Computed values

Br7Cs2Mn2Rb (space group I4/mmm) by r2SCAN+U+rVV10 → electrons per atom (filled shells, Cs 5p) 6.0, band centre from the valence band top (filled shells, Cs 5p) -6.81 eV, electrons per atom (filled shells, Rb 4p) 6.0, band centre from the valence band top (filled shells, Rb 4p) -9.33 eV, electrons per atom (filled shells, Mn 3d) 5.2, band centre from the valence band top (filled shells, Mn 3d) -2.98 eV
CuIO2Sr2 (space group R-3m) by r²SCAN → electron mass (in the ab plane) 0.91 m_e, electron mass (along c) 2.2 m_e
BiC2MgZr4 (space group P-6m2) by r²SCAN → volume 19.0 Å³ per atom
Ba3YU2O9 (space group Cm) by HSE → calculated least direct gap 2.21 eV
Sc5Rh4Ir (space group P4/mmm) by r²SCAN → reflectance (450 nm) 30 %, reflectance (550 nm) 47 %, reflectance (633 nm) 62 %, reflectance (650 nm) 63 %
Ga2Ni5Sb (space group I4/mmm) by r²SCAN → nearest neighbours (Ni–Ga) 2.45 Å, nearest neighbours (Ni–Ni) 2.63 Å, nearest neighbours (Ni–Sb) 2.63 Å
C8H22Br2Si3 (space group C2/c) by r2SCAN + spin-orbit coupling → valence spin splitting 0.00 meV, valence spin splitting coefficient α 0.00 eV Å, conduction spin splitting 0.00 meV, conduction spin splitting coefficient α 0.00 eV Å
CrSe6Sn3 (space group R3) by r2SCAN+rVV10 → shear modulus 19.0 GPa, Young's modulus 51.4 GPa, Poisson ratio 0.35, density 5.75 g/cm³, hydrostatic bulk modulus 56.6 GPa, universal anisotropy index 0.55
Bi2Y6Zn (space group P-62m) by r2SCAN+rVV10 → mean Bader basin volume (Y) 21.7 Å³, mean Bader basin volume (Zn) 36.8 Å³, mean Bader basin volume (Bi) 45.0 Å³
SrRh2Cu (space group R3m) by r²SCAN → plasma frequency 3.72 eV, rms Fermi velocity 3.93 ×10⁵ m/s, resistivity times mean free path 16.1 ×10⁻¹⁶ Ω m², lowest plasma frequency 1.91 eV, highest plasma frequency 4.35 eV, resistivity times mean free path along best axis 11.3 ×10⁻¹⁶ Ω m²
Na2Pa2Se6Zr (space group C2/m) by HSE → calculated band gap 0.00 eV
B2Cu3Pt8 (space group C2/m) by r²SCAN → interband ε2 (0.5 eV) 66, interband ε2 (0.75 eV) 52, interband ε2 (1 eV) 45, interband ε2 (1.25 eV) 33, interband ε2 (1.5 eV) 26, interband ε2 (2 eV) 21
Ti3IrC (space group Imma) by r²SCAN → wavelength (dip in reflectance) 460 nm, reflectance (dip in reflectance) 43 %
Br5Ca6Cl7 (space group Amm2) by r2SCAN+rVV10 → mean electron mass 0.83 electron masses
Mn2O13P4 (space group C2/c) by r2SCAN+U+rVV10 → electrons per atom (filled shells, Mn 3d) 4.8, band centre from the valence band top (filled shells, Mn 3d) -3.12 eV, electrons per atom (filled shells, P 3p) 1.1, band centre from the valence band top (filled shells, P 3p) -5.86 eV, electrons per atom (filled shells, O 2p) 5.0, band centre from the valence band top (filled shells, O 2p) -3.25 eV
double perovskite CaO6ReSr2 by r²SCAN → resistivity times mean free path along worst axis 583 ×10⁻¹⁶ Ω m², spin polarisation of current 100 %